1. GaAl2N3 (space group No. 8), Zn substitutional on Ga (site 1 of 2), 1 out of 6: PBEsol (remark: doubtful: the moment doesn't fit the electron count, so bands are partly filled on this k-mesh) total magnetization of the cell 0.554 μB, maximum spin magnetic moment on a single atom 0.074 μB